First-principles data

r2SCAN+rVV10 gives triclinic C$_{19}$H$_{24}$Cl$_{2}$N$_{2}$O$_{9}$ (P1, no. 1) a shear elastic modulus of 5.6 GPa, a Young's modulus E of 14.8 GPa, a Poisson's ratio (μ) of 0.32, a mass per unit volume of 1.57 g/cm3, a bulk modulus of 13.3 GPa and an A$_{U}$ of 2.9.

r²SCAN predicts that Sc2Al (I4/mmm) has a mean Bader atomic volume of scandium of 16.2 Å3 and a mean Bader atomic volume of aluminum of 28.5 Å3.